Simulation summary

Task: estimate the SevenNet-0 (machine-learned potential) result for VRhSb [F-43m].
Answer: formation energy -0.32 eV/atom

Q: What does DFT-HSE06 give for HfTa2N [P4/nmm, no. 129]?
A: The density of electronic states g(E) within roughly 0.4 eV on either side of the Fermi level is 0.469 states/eV per atom.

Task: estimate the DFT-HSE06 result for La2AuGa7 [P-4m2, no. 115].
Answer: density of electronic states g(E) within roughly 0.4 eV on either side of the Fermi level 0.229 states/eV per atom

Q: What does r²SCAN+rVV10 give for the (10-10) surface of Rb2LiRhBr6 [P-3m1] (12.6 Å film)?
A: The surface energy γ is 0.20 J m⁻².

Task: estimate the DFT (LDA) result for the (10-10) facet of CsH [P63/mmc, no. 194] (t_film = 18.6 Å).
Answer: surface energy γ 0.25 J m⁻²

Task: estimate the MVS result for a hafnium substitutional on zirconium (site 2 of 2) in Zr4TiN5 [R-3m, no. 166] (Hf doping level: 25%).
Answer: density of electronic states g(E) within roughly 0.4 eV on either side of the Fermi level 0.339 states/eV per atom

Task: estimate the DFT-r2SCAN result for an atomically thin sheet of SnSe2 [R-3m, no. 166] (thickness of 5 layers).
Answer: ionization energy 6.32 eV

Q: What does PBEsol+DMFT give for awaruite (Ni3Fe)?
A: The highest long-lived on-site d-electron moment in the paramagnetic (PM) phase is 2.565 μB and the largest unscreened (instantaneous) d-shell local moment is 2.775 μB.

Task: estimate the DFT-HSE06 result for the (010) facet of Sc3Te2S2 [C2/m, no. 12] (t_film = 9.4 Å).
Answer: calculated band-gap energy 0.00 eV

Q: What does DFT-r2SCAN give for the (100) surface of Zr2Ni2Sn [P42/mnm] (10.5 Å film)?
A: The density of electronic states g(E) within roughly 0.2 eV on either side of the Fermi level is 0.696 states/eV per atom.

Q: What does DFT-PBEsol give for SrPtGa3 [C2/c]?
A: The density of electronic states g(E) within roughly 0.4 eV on either side of the Fermi level is 0.342 states/eV per atom.

Q: What does PET-OMAD-S (machine-learned potential) give for a tin substitutional on gallium in AuGa2 [I4/mmm, no. 139] (doped at 1 in 16, biaxially strained by -1% in the (001) plane)?
A: The substitutional energy is 0.37 eV.

Q: What does DFT-HSE06 give for LaYRu4 [F-43m, no. 216]?
A: The density of electronic states g(E) within roughly 0.4 eV on either side of the Fermi level is 0.670 states/eV per atom.

Q: What does EV93 give for WRu2Ni [P4/mmm, no. 123]?
A: The density of electronic states g(E) within roughly 0.4 eV on either side of the Fermi level is 0.709 states/eV per atom.

Task: estimate the DFT-PBEsol result for WCrFeAl [F-43m].
Answer: density of electronic states g(E) within roughly 0.4 eV on either side of the Fermi level 0.958 states/eV per atom, spin polarisation of the electronic states near the Fermi level -42.08 % and largest single-site spin moment (m_max) 0.639 μB

Task: estimate the MACE-MPA-0 (machine-learned potential) result for Zr4TiZn [Cmmm, no. 65].
Answer: volume 20.5 A^3/atom